Calculated properties

Co$_{2}$BeGe in P-6m2 / r2SCAN / crystal density: 7.57 g/cm³ / energy above the convex hull of competing phases: 311 meV atom⁻¹ / energy of cohesion: 4.16 eV atom⁻¹ / total density of states (TDOS) at E$_{F}$: 0.38 per eV per atom
Pd$_{4}$In$_{3}$Ge in Im-3m / r2SCAN / crystal density: 10.25 g/cm³ / energy above the convex hull of competing phases: 106 meV atom⁻¹ / energy of cohesion: 3.87 eV atom⁻¹ / total density of states (TDOS) at E$_{F}$: 0.32 per eV per atom
GdCuO2 in R-3m / r2SCAN / crystal density: 6.56 g/cm³ / energy above the convex hull of competing phases: 22 meV atom⁻¹ / energy of cohesion: 5.90 eV atom⁻¹
Ba$_{3}$Zn$_{2}$O$_{5}$ in P2$_{1}$/c / r2SCAN / crystal density: 5.97 g/cm³ / energy above the convex hull of competing phases: 13 meV atom⁻¹ / energy of cohesion: 4.69 eV atom⁻¹
Cs$_{26}$Al$_{2}$P$_{6}$Te$_{7}$ in P-3 / SCAN / crystal density: 3.94 g/cm³
InAl$_{2}$TiO$_{6}$ in P-1 / r2SCAN+U / crystal density: 4.60 g/cm³ / energy above the convex hull of competing phases: 86 meV atom⁻¹
Y$_{2}$Zn$_{2}$O$_{5}$ in P2$_{1}$/c / r2SCAN / crystal density: 5.31 g/cm³ / energy above the convex hull of competing phases: 73 meV atom⁻¹ / energy of cohesion: 5.63 eV atom⁻¹
Zr5O2N4I4 in Pmm2 / r2SCAN+rVV10 / crystal density: 5.43 g/cm³ / energy above the convex hull of competing phases: 77 meV atom⁻¹ / energy of cohesion: 6.06 eV atom⁻¹
In$_{2}$CrTe$_{6}$ in P2$_{1}$/c / r2SCAN+rVV10 / crystal density: 6.17 g/cm³ / energy of cohesion: 2.99 eV atom⁻¹
ZnGeC in P1 / r2SCAN / crystal density: 5.06 g/cm³ / energy above the convex hull of competing phases: 55 meV atom⁻¹
Si$_{2}$Sb$_{3}$ in C2/c / r2SCAN+rVV10 / crystal density: 5.18 g/cm³ / energy above the convex hull of competing phases: 48 meV atom⁻¹ / energy of cohesion: 3.56 eV atom⁻¹ / total density of states (TDOS) at E$_{F}$: 0.06 per eV per atom
Ca$_{3}$LaGaSb$_{4}$ in P-1 / r2SCAN / crystal density: 4.79 g/cm³ / energy above the convex hull of competing phases: 25 meV atom⁻¹ / energy of cohesion: 3.67 eV atom⁻¹ / total density of states (TDOS) at E$_{F}$: 0.02 per eV per atom
Ca$_{2}$CoFe$_{2}$N$_{3}$ in C2/m / r2SCAN / crystal density: 4.11 g/cm³ / energy above the convex hull of competing phases: 99 meV atom⁻¹ / energy of cohesion: 4.64 eV atom⁻¹
CuMoO$_{4}$-III / r2SCAN+U / crystal density: 5.54 g/cm³ / energy above the convex hull of competing phases: -12 meV atom⁻¹
Cu$_{3}$MoO$_{6}$ in Pa-3 / r2SCAN / crystal density: 5.47 g/cm³ / energy above the convex hull of competing phases: 23 meV atom⁻¹ / energy of cohesion: 4.71 eV atom⁻¹
Nb2Te5 in P21/m / r2SCAN / crystal density: 6.72 g/cm³ / energy above the convex hull of competing phases: 14 meV atom⁻¹ / energy of cohesion: 3.93 eV atom⁻¹ / total density of states (TDOS) at E$_{F}$: 0.14 per eV per atom
SrScZrN3 in P21/m / r2SCAN / crystal density: 5.44 g/cm³ / energy above the convex hull of competing phases: 42 meV atom⁻¹ / energy of cohesion: 6.04 eV atom⁻¹
GaSiO$_{2}$(BO$_{3}$) in P-1 / r2SCAN / crystal density: 3.35 g/cm³ / energy above the convex hull of competing phases: 56 meV atom⁻¹ / energy of cohesion: 6.03 eV atom⁻¹
ZrAsF in P2$_{1}$/c / r2SCAN+rVV10 / crystal density: 6.02 g/cm³ / energy above the convex hull of competing phases: 95 meV atom⁻¹ / energy of cohesion: 5.62 eV atom⁻¹ / total density of states (TDOS) at E$_{F}$: 0.18 per eV per atom
As$_{3}$Au$_{3}$CuNb in C2/m, monoclinic / r2SCAN+rVV10 / crystal density: 11.71 g/cm³ / total density of states (TDOS) at E$_{F}$: 0.25 per eV per atom
TiCr$_{3}$Al$_{2}$ in P-3m1 / r2SCAN / crystal density: 4.87 g/cm³ / energy above the convex hull of competing phases: 77 meV atom⁻¹ / energy of cohesion: 3.89 eV atom⁻¹ / total density of states (TDOS) at E$_{F}$: 0.71 per eV per atom
Cd4TeSeS2 in I-42m / r2SCAN+rVV10 / crystal density: 5.33 g/cm³ / energy above the convex hull of competing phases: 24 meV atom⁻¹ / energy of cohesion: 2.76 eV atom⁻¹
Fe$_{6}$Si$_{2}$B in P-62m / r2SCAN / crystal density: 6.94 g/cm³ / energy above the convex hull of competing phases: -21 meV atom⁻¹ / energy of cohesion: 5.10 eV atom⁻¹ / total density of states (TDOS) at E$_{F}$: 0.36 per eV per atom
NbTeF$_{2}$ in P2$_{1}$/m / r2SCAN+rVV10 / crystal density: 6.10 g/cm³ / total density of states (TDOS) at E$_{F}$: 0.22 per eV per atom
AgGeF$_{3}$ in P2$_{1}$/c / r2SCAN / crystal density: 5.09 g/cm³ / energy of cohesion: 3.78 eV atom⁻¹
MgGaAt5 in I-4 / r2SCAN+rVV10 / crystal density: 6.72 g/cm³ / energy above the convex hull of competing phases: 29 meV atom⁻¹
TaB$_{6}$ in P3m1 / r2SCAN / crystal density: 6.78 g/cm³ / energy above the convex hull of competing phases: 207 meV atom⁻¹ / energy of cohesion: 6.58 eV atom⁻¹ / total density of states (TDOS) at E$_{F}$: 0.18 per eV per atom
SrY2Se4 in P2/m / r2SCAN / crystal density: 4.54 g/cm³ / energy of cohesion: 5.12 eV atom⁻¹ [measured: SrY2Se4 (CaFe2O4 type, Pnma): density 5 g/cm³ (X-ray density)]
Ti$_{7}$Ru$_{4}$Os$_{5}$Sb$_{4}$ in R3m / r2SCAN / crystal density: 11.14 g/cm³ / energy above the convex hull of competing phases: 46 meV atom⁻¹ / energy of cohesion: 6.06 eV atom⁻¹
Cu$_{2}$NiIn in Pmmn / r2SCAN / crystal density: 9.37 g/cm³ / energy above the convex hull of competing phases: 81 meV atom⁻¹ / energy of cohesion: 3.74 eV atom⁻¹ / total density of states (TDOS) at E$_{F}$: 0.36 per eV per atom
GeSe in R-3m, no spin / r2SCAN+rVV10 / crystal density: 5.30 g/cm³ / energy of cohesion: 3.62 eV atom⁻¹ [measured: GeSe (Pnma): density 5.6 g/cm³, cohesive energy 642 kJ/mol (heats of formation)]
ScIn$_{5}$O$_{4}$ in P2/m / r2SCAN / crystal density: 6.21 g/cm³ / energy above the convex hull of competing phases: 140 meV atom⁻¹ / energy of cohesion: 4.34 eV atom⁻¹ / total density of states (TDOS) at E$_{F}$: 0.18 per eV per atom